Simulation summary

r²SCAN run on PbIn2O4 (Fd-3m) finished: bulk modulus = 132 GPa